Computed values

The (110) surface of bcc Fe in Im-3m (11.8 Å film) was studied in SevenNet-0 (machine-learned potential), where its E_surf equals 1.25 J/m2. In experiments on Fe (δ, Im-3m), the mean surface energy is 2.22 J/m² (high temperature, printed temperature unit doubtful).